First-principles data

Task: estimate the r²SCAN result for ZnCrPuO6 in P-31c, trigonal.
Answer: hole mass (in the ab plane) 2.7 m_e and hole mass (along c) 13 m_e

Task: estimate the r²SCAN result for Sr2(OH)2ICl in P3m1, trigonal.
Answer: hole mass (in the ab plane) 1.0 m_e

Q: What does r²SCAN give for K5Li2NdF10 in Pnma?
A: The hole mass (along a) is 7.9 m_e and the hole mass (along b) is 35 m_e.

Q: What does r²SCAN+rVV10 give for RbSn2Br5 in I4/mcm, tetragonal?
A: The hole mass (in the ab plane) is 2.1 m_e and the hole mass (along c) is 2.1 m_e.

Q: What does r²SCAN+rVV10 give for K3TlBi2S6 in C2/m, monoclinic?
A: The hole mass (along b) is 1.3 m_e and the hole mass (along a) is 1.3 m_e.

Task: estimate the r²SCAN result for BaCe2MnN4 in Cmcm.
Answer: hole mass (along a) 2.2 m_e, hole mass (along c) 7.3 m_e and hole mass (along b) 8.0 m_e

Q: What does r²SCAN give for RbLiCuF6 in Imma, orthorhombic?
A: The hole mass (along a) is 11 m_e, the hole mass (along b) is 14 m_e and the hole mass (along c) is 34 m_e.

Task: estimate the r²SCAN result for Sr6Y2Ga4O15 in C2, monoclinic.
Answer: hole mass (at 11° from c) 6.7 m_e, hole mass (at 11° from the normal to the bc plane) 22 m_e and hole mass (along b) 31 m_e

Q: What does r²SCAN give for lomonosovite (Na5Ti2Si2O9(PO4))?
A: The hole mass (at 13° from [110]) is 4.5 m_e and the hole mass (at 2° from [1−10]) is 29 m_e.

Q: What does r²SCAN give for Cs2Sb2B2O7 in P-3m1, trigonal?
A: The hole mass (in the ab plane) is 1.4 m_e.

Task: estimate the r²SCAN result for iridium sesquisulfide (Ir2S3) in Pbcn, orthorhombic.
Answer: hole mass (along c) 0.52 m_e, hole mass (along b) 1.6 m_e and hole mass (along a) 2.1 m_e

Task: estimate the r²SCAN+rVV10 result for Tl2PbI2Cl2 in I4/mmm, tetragonal.
Answer: hole mass (in the ab plane) 0.25 m_e and hole mass (along c) 2.6 m_e

Q: What does r²SCAN give for FrY(SeO4)2 in P-3, trigonal?
A: The hole mass (in the ab plane) is 9.3 m_e and the hole mass (along c) is 15 m_e.

Task: estimate the r²SCAN+rVV10 result for CsNdTe2 in R-3m, rhombohedral.
Answer: hole mass (in the ab plane) 0.40 m_e and hole mass (along c) 2.4 m_e

Q: What does r²SCAN give for chalcopyrite GaAlP2?
A: The hole mass (in the ab plane) is 0.51 m_e and the hole mass (along c) is 0.51 m_e.

Task: estimate the r²SCAN result for KAg2BiF8 in P-1.
Answer: hole mass (at 18° from b) 4.9 m_e, hole mass (at 19° from [11−1]) 11 m_e and hole mass (at 27° from [1−11]) 20 m_e

Task: estimate the r²SCAN+U result for trilayer nickelate La-438.
Answer: hole mass (in the ab plane) 5.9 m_e

Task: estimate the r²SCAN+rVV10 result for CsK3Na2Bi2 in P3m1, trigonal.
Answer: hole mass (in the ab plane) 1.7 m_e and hole mass (along c) 5.5 m_e

Task: estimate the r²SCAN result for Ag2BeGeS4 in I-4, tetragonal.
Answer: hole mass (in the ab plane) 1.3 m_e and hole mass (along c) 1.9 m_e

Task: estimate the r²SCAN+U+rVV10 result for HgFeBr4 in P-42c, tetragonal.
Answer: hole mass (in the ab plane) 1.3 m_e

Q: What does r²SCAN give for NaV3O6(SO4)2 in R32, rhombohedral?
A: The hole mass (in the ab plane) is 2.8 m_e.

Q: What does r²SCAN+rVV10 give for Ag2SnSeS2 in Cmc2_1, orthorhombic?
A: The hole mass (along c) is 0.63 m_e, the hole mass (along b) is 1.1 m_e and the hole mass (along a) is 2.9 m_e.

Task: estimate the r²SCAN result for TlSr3RhO6 in R-3c, rhombohedral.
Answer: hole mass (in the ab plane) 6.5 m_e and hole mass (along c) 1.4 m_e

Q: What does r²SCAN+U give for La3MoO7 in Cmcm, orthorhombic?
A: The hole mass (along b) is 1.8 m_e, the hole mass (along a) is 3.4 m_e and the hole mass (along c) is 4.7 m_e.

Q: What does r²SCAN+rVV10 give for C16H19BrO3S in P-1, triclinic?
A: The hole mass (along b) is 1.2 m_e and the hole mass (along a) is 32 m_e.

Task: estimate the r²SCAN result for AcWN3 in R3c, rhombohedral.
Answer: hole mass (in the ab plane) 1.1 m_e and hole mass (along c) 1.2 m_e

Task: estimate the r²SCAN result for BaAuF6 in P-1, triclinic.
Answer: hole mass (at 10° from [011]) 19 m_e and hole mass (at 24° from a) 31 m_e

Task: estimate the r²SCAN+rVV10 result for magnesium selenide (MgSe) in Pmmn, orthorhombic.
Answer: hole mass (along a) 0.58 m_e, hole mass (along c) 3.7 m_e and hole mass (along b) 16 m_e

Task: estimate the r²SCAN+rVV10 result for RbIrH2Cl8 in P-1, triclinic.
Answer: hole mass (at 2° from b) 2.9 m_e, hole mass (along [10−1]) 15 m_e and hole mass (at 19° from [101]) 31 m_e

Q: What does r²SCAN+rVV10 give for NbOF3 in Immm?
A: The hole mass (along a) is 5.9 m_e, the hole mass (along c) is 11 m_e and the hole mass (along b) is 37 m_e.

Q: What does r²SCAN+U+rVV10 give for TlMnFe2Br8 in Cm, monoclinic?
A: The hole mass (along b) is 3.2 m_e, the hole mass (at 11° from c) is 15 m_e and the hole mass (at 11° from the normal to the bc plane) is 25 m_e.

Task: estimate the r²SCAN+rVV10 result for Rb2Pt3S4 in Fmmm, orthorhombic.
Answer: hole mass (along c) 0.86 m_e, hole mass (along b) 1.0 m_e and hole mass (along a) 2.0 m_e